Simulation summary

When PbP$_2$O$_6$ in C2/m is calculated with DFT (r2SCAN), the formation energy is -1.94 eV per atom.

When AlGa$_2$As$_3$ in C222$_1$ is calculated with DFT (PBEsol), the formation energy is -0.35 eV per atom.

When ZnSiBi2 in I-42d is calculated with DFT (r2SCAN), the formation energy is 0.20 eV per atom.

We ran rVV10 on Hf2Cl4IBr3 in P1 and found that its formation energy is -1.80 eV per atom.

We ran PET-OMAD-S (machine-learned potential) on TiZrSnC in P-6m2 and found that its formation energy is -0.84 eV per atom.

When Cu$_4$RhCa in F$\bar{4}$3m is calculated with DFT (r2SCAN), the formation energy is -0.08 eV per atom.

We ran DFT (r2SCAN) on Bi$_3$Ba$_2$ in Immm and found that its formation energy is -0.93 eV per atom.

When CuAg3Br4Cl4 in C2/m is calculated with rVV10, the formation energy is -0.55 eV per atom.